Task: estimate the HSE06 on r²SCAN geometries result for an O atom (bonded to 3 In and 1 Zn; 3.06 Å from the defect) at interstitial H (charge -1; as H on metal; nearest metals In at 1.7 Å, In at 2.2 Å, Zn at 2.3 Å, Zn at 3.4 Å and In at 3.5 Å) in amorphous phase of In-Ga-Zn-O with 10:1:1 cation stoichiometry (remark: such values missed their lab check; a learned potential made the glass; usually not the lowest form at this charge; includes a lasting rearrangement of the glass).
Answer: electric quadrupole coupling constant C_Q of the O-17 nucleus 4.04 MHz

Task: estimate the HSE06 on r²SCAN geometries result for an O atom (bonded to 2 In and 1 Ga; 3.93 Å from the defect) at interstitial H (charge -1; as H on metal; nearest metals Zn at 1.7 Å, In at 1.9 Å, Zn at 2.6 Å, Ga at 2.8 Å and Ga at 3.0 Å) in amorphous InGaZnO4 quenched at 270 K/ps (remark: such values missed their lab check; a learned potential made the glass; usually not the lowest form at this charge).
Answer: electric quadrupole coupling constant C_Q of the O-17 nucleus 5.90 MHz

Task: estimate the HSE06 on r²SCAN geometries result for an O atom (bonded to 1 In and 3 Zn; 3.57 Å from the defect) at interstitial H (charge -1; as a hydroxyl; nearest metals Zn at 2.3 Å, Zn at 2.4 Å, Zn at 2.5 Å, Zn at 2.7 Å and Zn at 2.9 Å) in amorphous In-Zn-O with In:Zn = 1:3 (remark: such values missed their lab check; a learned potential made the glass; it may ionize in a larger cell; metals trap two of the electrons, and in HSE06 such forms are almost never as stable as charge +1; includes a lasting rearrangement of the glass).
Answer: electric quadrupole coupling constant C_Q of the O-17 nucleus -2.94 MHz

Q: What does LAK on r²SCAN geometries give for an O atom (bonded to 2 In and 1 Ga; 4.00 Å from the defect) at an O vacancy holding one H (charge +1; as H on metal; the missing O was bonded to 4 In; nearest metals In at 2.0 Å, In at 2.1 Å, In at 2.2 Å, In at 2.8 Å and In at 3.7 Å) in amorphous phase of In-Ga-Zn-O with 4:1:1 cation stoichiometry (remark: such values missed their lab check; a learned potential made the glass)?
A: The electric quadrupole coupling constant C_Q of the O-17 nucleus is 4.95 MHz.

Q: What does LAK on r²SCAN geometries give for an O atom (bonded to 2 In and 1 Ga; 3.85 Å from the defect) at interstitial H (charge -1; as a hydroxyl; nearest metals Zn at 2.4 Å, Ga at 2.5 Å, In at 2.6 Å, In at 2.7 Å and In at 2.8 Å) in amorphous In-Ga-Zn oxide (In:Ga:Zn = 5:1:3) (remark: such values missed their lab check; a learned potential made the glass; metals trap two of the electrons, and in HSE06 such forms are almost never as stable as charge +1)?
A: The electric quadrupole coupling constant C_Q of the O-17 nucleus is 4.07 MHz.

Task: estimate the LAK on r²SCAN geometries result for an O atom (bonded to 4 In; 2.56 Å from the defect) at interstitial H (charge -1; as H on metal; nearest metals Ga at 1.9 Å, In at 2.0 Å, Zn at 2.5 Å, In at 3.0 Å and In at 3.1 Å) in amorphous phase of In-Ga-Zn-O with 2:1:1 cation stoichiometry (remark: such values missed their lab check; a learned potential made the glass; usually not the lowest form at this charge).
Answer: electric quadrupole coupling constant C_Q of the O-17 nucleus -1.30 MHz

Q: What does r²SCAN give for an O atom (bonded to 1 Ga and 3 Zn at 1.87 to 2.00 Å) in amorphous In-Ga-Zn oxide (In:Ga:Zn = 1:3:6) (defect-free, quenched sample 3) (remark: such values missed their lab check; a learned potential made the glass)?
A: The electric quadrupole coupling constant C_Q of the O-17 nucleus is 1.40 MHz and the EFG asymmetry parameter η is 0.16.

Q: What does r²SCAN give for an O atom (bonded to 4 In at 2.08 to 2.27 Å) in non-crystalline In2O3 (undefected host, quenched structure no. 4) (remark: such values missed their lab check; a learned potential made the glass)?
A: The electric quadrupole coupling constant C_Q of the O-17 nucleus is -2.89 MHz and the EFG asymmetry parameter η is 0.61.

Q: What does HSE06 on r²SCAN geometries give for an O atom (bonded to 4 In; 2.88 Å from the defect) at an O vacancy (charge 0; the missing O was bonded to 3 In; nearest metals In at 1.7 Å, In at 1.8 Å, In at 2.8 Å, In at 3.3 Å and In at 3.7 Å) in amorphous In-Zn oxide (In:Zn = 2:1) (remark: such values missed their lab check; a learned potential made the glass)?
A: The electric quadrupole coupling constant C_Q of the O-17 nucleus is -1.25 MHz.

Q: What does r²SCAN give for an O atom (bonded to 1 In and 2 Ga; 2.86 Å from the defect) at interstitial H (charge +1; as a hydroxyl; nearest metals Ga at 2.4 Å, In at 2.7 Å, Ga at 2.8 Å, Ga at 3.0 Å and In at 3.2 Å) in amorphous In-Ga-O with In:Ga = 2:1 (remark: such values missed their lab check; a learned potential made the glass)?
A: The electric quadrupole coupling constant C_Q of the O-17 nucleus is 5.80 MHz and the EFG asymmetry parameter η is 0.04.

Task: estimate the LAK on r²SCAN geometries result for an O atom (bonded to 2 In and 1 Ga at 1.93 to 2.18 Å) in amorphous In-Ga-O with In:Ga = 1:1 (undefected host, quenched structure no. 1) (remark: such values missed their lab check; a learned potential made the glass).
Answer: electric quadrupole coupling constant C_Q of the O-17 nucleus 3.96 MHz

Task: estimate the LAK on r²SCAN geometries result for an O atom (bonded to 2 In and 2 Zn; 3.16 Å from the defect) at an O vacancy (charge 0; the missing O was bonded to 3 In and 1 Zn; nearest metals Zn at 1.5 Å, In at 2.0 Å, In at 2.4 Å, In at 2.7 Å and In at 3.4 Å) in amorphous phase of In-Ga-Zn-O with 3:1:2 cation stoichiometry (remark: such values missed their lab check; a learned potential made the glass; includes a lasting rearrangement of the glass).
Answer: electric quadrupole coupling constant C_Q of the O-17 nucleus 1.00 MHz

Task: estimate the HSE06 on r²SCAN geometries result for an O atom (bonded to 3 Ga at 1.82 to 2.00 Å) in non-crystalline Ga2O3 (undefected host, quenched structure no. 3) (remark: such values missed their lab check; a learned potential made the glass).
Answer: electric quadrupole coupling constant C_Q of the O-17 nucleus 6.11 MHz